Computed values

PBEsol run on In₃Cu₃Ag₄ [#38] finished: average DOS within approximately ±0.2 eV of the Fermi level = 0.277 states/eV per atom
r2SCAN+rVV10 run on Al₅Co₂Ru₃ [#10], uniaxially strained by +1.5% along [100] finished: average DOS within approximately ±0.2 eV of the Fermi level = 0.552 states/eV per atom
PBEsol run on NiCoK₂F₆ [#123], (001) biaxial strain, ε∥ = +1%, ε⊥ = 0 (remark: doubtful: the run may have ended in a false, metastable or unconverged electronic or spin state) finished: average DOS within approximately ±0.2 eV of the Fermi level = 0.778 states/eV per atom, spin polarization near the Fermi level = -67.96 %, largest atomic spin magnetic moment = 2.609 μB, strain energy per atom = 0.106 meV/atom, mean in-plane normal stress in the tension-positive convention = 1.909 GPa
LDA run on Sn₈AuAg [#21], lattice parameters set to NiAuSn₈ values finished: average DOS within approximately ±0.2 eV of the Fermi level = 0.423 states/eV per atom
RPBE run on PdYC₂ [#38] finished: average DOS within approximately ±0.2 eV of the Fermi level = 0.328 states/eV per atom, average Fermi velocity = 3.553 10⁵ m/s
MS2 run on InGaAsBi [Pmm2], on the lattice of InGaAsSb (remark: doubtful) finished: average DOS within approximately ±0.2 eV of the Fermi level = 0.050 states/eV per atom
PBE+D3 run on LiAsSe₂ [#123] (remark: doubtful) finished: average DOS within approximately ±0.2 eV of the Fermi level = 0.197 states/eV per atom, average Fermi velocity = 3.704 10⁵ m/s, ΔE relative to C2/m = 69.04 meV/atom
AM05 run on Ga₂Ru₂Th [#139] finished: average DOS within approximately ±0.2 eV of the Fermi level = 0.446 states/eV per atom